{"formula": "ordered Mg0.4Cd0.4Zn0.2Se", "sg": "Imm2", "xc": "PBEsol", "theoretical energy band gap [eV]": 1.3}
{"formula": "Sr3Ag2Zn2P4", "sg": "P-3m1", "case": "biaxially strained by -1.2% in the (10-10) plane", "xc": "HSE06", "theoretical energy band gap [eV]": 0.0}